DFT results

compound & space group & system & method & remark & result \\
\hline
zircon-type ZrSiO$_4$ & - & Al$_\text{Si}$-F$_\text{O}$ pair, ground-state configuration in each charge state & HSE06 & the supercell may bias an open shell's anisotropy; not checked against measurements & biaxial strain coefficient of the formation energy ((001) plane, tensile strain positive) in charge state +1, Fermi energy at the valence-band maximum -42 meV/%; strain sensitivity of the defect formation energy under [100] uniaxial tensile stress, signed minimum over orientations (q = +1, Fermi level at VBM) -23 meV/%; formation energy change per unit tensile strain under [100] uniaxial stress, highest value over orientations, q = +1, E$_F$ at the valence band maximum -17 meV/% \\
cubic yttrium sesquioxide & - & F$_\text{O}$-Zr$_\text{Y}$ pair, ground-state configuration in each charge state & HSE06 & the supercell may bias an open shell's anisotropy; not checked against measurements & minimum dE_f/dε over defect orientations for biaxial tensile strain in the (001) plane, q = +1, E$_F$ at the VBM 4 meV/%; maximum dE_f/dε over defect orientations for biaxial tensile strain in the (001) plane, q = +1, E$_F$ at the VBM 33 meV/%; strain sensitivity of the defect formation energy under [110] uniaxial tensile stress, signed minimum over orientations (q = +1, Fermi level at VBM) -18 meV/%; formation energy change per unit tensile strain under [110] uniaxial stress, highest value over orientations, q = +1, E$_F$ at the valence band maximum 45 meV/% \\
monoclinic gallium sesquioxide & - & Li$_\text{Ga}$-Ti$_\text{Ga}$ pair, ground-state configuration in each charge state & r2SCAN & the supercell may bias an open shell's anisotropy; not checked against measurements & biaxial strain coefficient of the formation energy ((001) plane, tensile strain positive) in charge state +1, Fermi energy at the valence-band maximum -130 meV/%; slope of defect formation energy vs. tensile strain, uniaxial stress along [100], charge +1, Fermi level at the valence band edge -79 meV/% \\
c-diindium trioxide & - & Zn$_\text{In}$-F$_\text{i}$ pair, ground-state configuration in each charge state & r2SCAN & the supercell may bias an open shell's anisotropy; not checked against measurements & minimum dE_f/dε over defect orientations for biaxial tensile strain in the (001) plane, q = -1, E$_F$ at the VBM -55 meV/%; maximum dE_f/dε over defect orientations for biaxial tensile strain in the (001) plane, q = -1, E$_F$ at the VBM -3 meV/%; strain sensitivity of the defect formation energy under [110] uniaxial tensile stress, signed minimum over orientations (q = -1, Fermi level at VBM) -66 meV/%; formation energy change per unit tensile strain under [110] uniaxial stress, highest value over orientations, q = -1, E$_F$ at the valence band maximum 29 meV/% \\
α-quartz SiO2 & P3221 & Mg on Si's site next to Sn on Si's site, in its lowest form at each charge & HSE06 & the supercell may bias an open shell's anisotropy; not checked against measurements & biaxial strain coefficient of the formation energy ((001) plane, tensile strain positive) in charge state -1, Fermi energy at the valence-band maximum -112 meV/%; strain sensitivity of the defect formation energy under [100] uniaxial tensile stress, signed minimum over orientations (q = -1, Fermi level at VBM) -80 meV/%; formation energy change per unit tensile strain under [100] uniaxial stress, highest value over orientations, q = -1, E$_F$ at the valence band maximum -33 meV/% \\
polar orthorhombic hafnium(IV) oxide & Pca2$_1$, No. 29 & F$_\text{O}$-Zr$_\text{Hf}$ pair, ground-state configuration in each charge state & HSE06 & the supercell may bias an open shell's anisotropy; not checked against measurements & biaxial strain coefficient of the formation energy, (001) plane, tensile strain positive, charge state q = 0 -43 meV/%; slope of defect formation energy vs. axial tensile strain, uniaxial stress in the [100] direction, q = 0 3 meV/% \\
zircon-type hafnium(IV) silicate & - & Fe$_\text{Hf}$ defect, ground-state configuration in each charge state & DD-r2SCAN & the supercell may bias an open shell's anisotropy; not checked against measurements & biaxial strain coefficient of the formation energy ((001) plane, tensile strain positive) in charge state -2, Fermi energy at the valence-band maximum -45 meV/%; slope of defect formation energy vs. tensile strain, uniaxial stress along [100], charge -2, Fermi level at the valence band edge -21 meV/% \\
beta-trisilicon tetranitride & P6$_3$/m, No. 176 & C$_\text{N}$-Mg$_\text{Si}$ pair, ground-state configuration in each charge state & HSE06 & the pair may not be bound; the supercell may bias an open shell's anisotropy; not checked against measurements & biaxial strain coefficient of the formation energy ((001) plane, tensile strain positive) in charge state -2, Fermi energy at the valence-band maximum -260 meV/%; strain sensitivity of the defect formation energy under [100] uniaxial tensile stress, signed minimum over orientations (q = -2, Fermi level at VBM) -115 meV/%; formation energy change per unit tensile strain under [100] uniaxial stress, highest value over orientations, q = -2, E$_F$ at the valence band maximum -37 meV/% \\
α-aluminum(III) oxide & - & Ca$_\text{Al}$-V$_\text{Al}$ pair, ground-state configuration in each charge state & r2SCAN & the supercell may bias an open shell's anisotropy; not checked against measurements & biaxial strain coefficient of the formation energy ((001) plane, tensile strain positive) in charge state -3, Fermi energy at the valence-band maximum -615 meV/%; strain sensitivity of the defect formation energy under [100] uniaxial tensile stress, signed minimum over orientations (q = -3, Fermi level at VBM) -266 meV/%; formation energy change per unit tensile strain under [100] uniaxial stress, highest value over orientations, q = -3, E$_F$ at the valence band maximum -156 meV/% \\
monoclinic zirconium(IV) oxide & - & F$_\text{O}$-Y$_\text{Zr}$ pair, ground-state configuration in each charge state & HSE06 & the supercell may bias an open shell's anisotropy; unreliable, as a carrier is only weakly bound; not checked against measurements & biaxial strain coefficient of the formation energy ((001) plane, tensile strain positive) in charge state -1, Fermi energy at the valence-band maximum -154 meV/%; slope of defect formation energy vs. tensile strain, uniaxial stress along [100], charge -1, Fermi level at the valence band edge -91 meV/% \\
sinoite (disilicon dinitride oxide) & - & Al$_\text{Si}$-N$_\text{O}$ pair, ground-state configuration in each charge state & r2SCAN & the pair may not be bound; the supercell may bias an open shell's anisotropy; not checked against measurements & biaxial strain coefficient of the formation energy ((001) plane, tensile strain positive) in charge state -1, Fermi energy at the valence-band maximum -193 meV/%; slope of defect formation energy vs. tensile strain, uniaxial stress along [100], charge -1, Fermi level at the valence band edge -92 meV/% \\
HfZrO$_4$ (hafnium zirconate) & Pc, No. 7 & C$_\text{O}$-Y$_\text{Hf}$ pair, atomically ordered alloy, global-minimum geometry for each charge state q & HSE06 & the pair may not be bound; the supercell may bias an open shell's anisotropy; not checked against measurements & biaxial strain coefficient of the formation energy ((001) plane, tensile strain positive) in charge state -2, Fermi energy at the valence-band maximum -233 meV/%; slope of defect formation energy vs. tensile strain, uniaxial stress along [100], charge -2, Fermi level at the valence band edge -31 meV/% \\
zinc-blende cadmium(II) telluride & - & Na$_\text{Cd}$-V$_\text{Cd}$ pair, ground-state configuration in each charge state & HSE06 & the pair may not be bound; not checked against measurements & minimum dE_f/dε over defect orientations for biaxial tensile strain in the (001) plane, q = -3, E$_F$ at the VBM 29 meV/%; maximum dE_f/dε over defect orientations for biaxial tensile strain in the (001) plane, q = -3, E$_F$ at the VBM 36 meV/%; strain sensitivity of the defect formation energy under [110] uniaxial tensile stress, signed minimum over orientations (q = -3, Fermi level at VBM) 12 meV/%; formation energy change per unit tensile strain under [110] uniaxial stress, highest value over orientations, q = -3, E$_F$ at the valence band maximum 19 meV/% \\
cassiterite (tin(IV) oxide) & - & In$_\text{Sn}$-N$_\text{O}$ pair, ground-state configuration in each charge state & r2SCAN & the supercell may bias an open shell's anisotropy; not checked against measurements & biaxial strain coefficient of the formation energy ((001) plane, tensile strain positive) in charge state +3, Fermi energy at the valence-band maximum -144 meV/%; strain sensitivity of the defect formation energy under [100] uniaxial tensile stress, signed minimum over orientations (q = +3, Fermi level at VBM) -54 meV/%; formation energy change per unit tensile strain under [100] uniaxial stress, highest value over orientations, q = +3, E$_F$ at the valence band maximum -4 meV/% \\
rhombohedral LaAlO3 & R-3c & Ca on La's site next to Ca on La's site, in its lowest form at each charge & HSEsol & rough, as the host's stress is far from linear; the supercell may bias an open shell's anisotropy; not checked against measurements & biaxial strain coefficient of the formation energy ((001) plane, tensile strain positive) in charge state -1, Fermi energy at the valence-band maximum 85 meV/%; strain sensitivity of the defect formation energy under [100] uniaxial tensile stress, signed minimum over orientations (q = -1, Fermi level at VBM) -50 meV/%; formation energy change per unit tensile strain under [100] uniaxial stress, highest value over orientations, q = -1, E$_F$ at the valence band maximum 60 meV/% \\
Cu2O & Pn-3m & Cl on O's site next to N on O's site, in its lowest form at each charge & HSEsol & the supercell may bias an open shell's anisotropy; not checked against measurements & minimum dE_f/dε over defect orientations for biaxial tensile strain in the (001) plane, q = +1, E$_F$ at the VBM -42 meV/%; maximum dE_f/dε over defect orientations for biaxial tensile strain in the (001) plane, q = +1, E$_F$ at the VBM 3 meV/%; strain sensitivity of the defect formation energy under [110] uniaxial tensile stress, signed minimum over orientations (q = +1, Fermi level at VBM) -25 meV/%; formation energy change per unit tensile strain under [110] uniaxial stress, highest value over orientations, q = +1, E$_F$ at the valence band maximum 3 meV/% \\